Calculated properties

Ta self-diffusion along the Σ5 (210)[001] symmetric tilt grain boundary in bcc Ta was studied in DFT-PBEsol (remark: the same calculation in r2SCAN missed its lab check), where its activation energy for diffusion along [001] (including any defect formation energy) equals 2.42 eV, its activation energy for diffusion along [12̄0] (including any defect formation energy) equals 1.75 eV and its minimum activation energy over directions, referenced to bulk diffusion equals -2.09 eV. An In atom (bonded to 5 O; 3.37 Å from the defect) at interstitial H (charge +1; as a hydroxyl; nearest metals Zn at 2.5 Å, Zn at 2.5 Å, Zn at 2.7 Å, Zn at 2.7 Å and In at 2.8 Å) in a-InZnO (In:Zn = 1:2) was studied in HSE06 on r2SCAN geometries (remark: such values missed their lab check, which had only other elements; a learned potential made the glass), where its ¹¹⁵In nuclear quadrupole coupling constant (C_Q) equals 254 MHz. An O atom (neighbours Zn at 1.95 Å (which has 4 O), Zn at 1.98 Å (4 O), Zn at 2.01 Å (4 O), Zn at 2.02 Å (3 O); 3.26 Å from the defect) at an O vacancy (charge 0; the missing O was bonded to 4 Zn; nearest metals Zn at 1.5 Å, Zn at 1.6 Å, Zn at 1.9 Å, Zn at 2.2 Å and Zn at 3.1 Å) in a-GaZnO (Ga:Zn = 1:2) (1 eV broadening, energy scale calibrated to ZnO's measured peak) was studied in r2SCAN with half a core hole (remark: not checked against measurements; a learned potential made the glass), where its X-ray absorption cross-section σ at O K-edge peak 1 of 2 equals 1.14 Mb and its O K-edge XAS intensity at the top of peak 2 of 2 (as a cross section) equals 0.64 Mb. Within ωB97X-D3(BJ), the exchange reaction HfHF₃(g) + BH₃(g) → HfH₂F₂(g) + BH₂F(g) is found to have an entropy of reaction at 298 K and 1 bar of 15.2 J/(mol K) and a reaction zero-point energy change ΔE_ZPE of 0.6 kJ/mol. Within r2SCAN + Landauer transport, B at the Σ5 (310)[001] symmetric tilt grain boundary in bcc W (interstitial, 1.26 solute atoms per nm²) (remark: this method missed its lab check on pure metals' clean boundaries; may not be converged) is found to have a segregation-induced change in GB specific resistance of -0.030 fΩ m², an AR of 1.11 fΩ m², a mean electron reflectance of 49.0 % and a conductance per area from the Landauer formula of 0.4434 ×10¹⁵ S/m². Within optB86b-vdW on r2SCAN geometries, scandium impurity atoms dissolved in TiSi (titanium monosilicide) (Pnma) (rich limits set by the pure elements or spontaneous vacancies, ignoring other compounds) (remark: the same calculation in r2SCAN missed its lab check) is found to have an equilibrium activation energy for diffusion by the Ti vacancy mechanism, relative to its most stable site (Ti-rich limit) of 6.36 eV and an equilibrium activation energy Q for diffusion via Ti vacancies in the Si-rich limit, measured from its lowest-energy site of 4.81 eV. the gas-phase reaction MoCp2 + SiH3NHSiH3 → MoH(N(SiH3)2)Cp2 (second reactant: a molecular model of an imide bridge; surface modeled: silicon nitride) was studied in ωB97X-D3(BJ), where its Hirshfeld atomic charge q(Mo) in the product equals 0.50 e. N on O's site next to a vacancy of O in monoclinic HfO2 (P21/c) (on the O site with 4 Hf neighbours at a mean 2.20 Å and the O site with 3 Hf neighbours at a mean 2.08 Å, net spin 0 μB at charge +1 and 1 μB at charge 0) was studied in DFT-r2SCAN, where its ΔQ in the one-dimensional configuration coordinate diagram (+1/0) equals 3.42 amu^½ Å and its largest atomic displacement between the +1 and 0 charge states equals 0.16 Å. a short-circuited metal-insulator-metal stack (metal: W(110), insulator: wurtzite AlN(0001)) (8 cation planes thick, bcc W strained to fit the film, abrupt single-domain model, polarized from bottom to top, with one N vacancy in the layer of cation plane 6 from the bottom, one per 42 Å², neutral cell, planes counted from the interface that the polarization points away from) was studied in r2SCAN+rVV10 (remark: not checked against measurements), where its layer-averaged cation Bader charge (cation layer 1) equals 2.39 e, its layer-averaged cation Bader charge (cation layer 2) equals 2.40 e, its layer-averaged cation Bader charge (cation layer 3) equals 2.40 e, its layer-averaged cation Bader charge (cation layer 4) equals 2.40 e, its layer-averaged cation Bader charge (cation layer 5) equals 2.28 e and its layer-averaged cation Bader charge (cation layer 6) equals 2.17 e. Within DFT-HSE06, Zn replacing Si near the interface of an amorphous SiO₂ layer on amorphous InGaZnO₄ (1.1 Å into the amorphous SiO2 from interface 1, at a site bonded to 4 O) (remark: one site in one model; shallow levels aren't counted; includes a wider rearrangement of the stack) is found to have a q(EF = E_VBM), a-InGaZnO₄ of 2 e and an equilibrium defect charge in the n-type limit, EF = EC of amorphous InGaZnO₄ of -2 e. Within HSE06 on r2SCAN geometries, a Ga atom (bonded to 4 O at 1.83 to 1.96 Å) in Ga₂O₃ in the amorphous state (defect-free, quenched sample 5) (remark: such values missed their lab check; a learned potential made the glass) is found to have a ⁷¹Ga quadrupole coupling constant (C_Q) of 23.3 MHz. Within r2SCAN+rVV10, the band of the bend of OH bonded to Ga and In (mixed with the bend of OH bonded to two Zn; the 3rd highest in wavenumber of 4 such; one mode per cell) at the reacting site after the step O-H* + O-WF5* → (O)2WF4* + HF (earlier: WF6 binds at O-H and loses F as HF) on amorphous InGaZnO₄ with a surface OH density of 6.9 nm⁻² (1.2 nm² cell) (remark: not checked against measurements; one small patch, and a learned potential made the glass; the product may have lower forms) is found to have an infrared band strength per cell for out-of-plane polarisation of 0.2 km/mol.